We ran r2SCAN+rVV10 on a substrate-free ZrO$_2$ film 6 cation layers thick, cut parallel to the (010) plane of the antipolar Pbca crystal (hkl in the 10.1 × 5.3 × 5.1 Å cell setting, 2 H$_2$O/51 Å² adsorbed on each face) (remark: not checked against measurements) and found that its mean QTAIM charge of the cations in cation plane 1 from the surface (top and bottom averaged) is 2.67 e, its mean QTAIM charge of the cations in cation plane 2 from the surface (top and bottom averaged) is 2.68 e and its mean QTAIM charge of the cations in cation plane 3 from the surface (top and bottom averaged) is 2.68 e.

When a vacuum-separated Hf$_{0.5}$Zr$_{0.5}$O$_2$ (100) slab containing 6 cation layers and constructed from the monoclinic structure (space group P21/c) (ordering: alternating Hf/Zr planes, biaxial strain: -1.5%, adsorbates: none) is calculated with r2SCAN+rVV10 (remark: not checked against measurements), the mean QTAIM charge of the cations in cation plane 1 from the surface (top and bottom averaged) is 2.58 e, the mean QTAIM charge of the cations in cation plane 2 from the surface (top and bottom averaged) is 2.65 e and the mean QTAIM charge of the cations in cation plane 3 from the surface (top and bottom averaged) is 2.66 e.

When an unsupported 6-cation-layer (010) slab cleaved from ferroelectric o-HfO$_2$ (Pca21) (P ∥ c, 4 H$_2$O(ads) per face, 26 Å² cell) is calculated with r2SCAN+rVV10 (remark: not checked against measurements), the mean QTAIM charge of the cations in cation plane 1 from the surface (top and bottom averaged) is 2.66 e, the mean QTAIM charge of the cations in cation plane 2 from the surface (top and bottom averaged) is 2.66 e and the mean QTAIM charge of the cations in cation plane 3 from the surface (top and bottom averaged) is 2.66 e.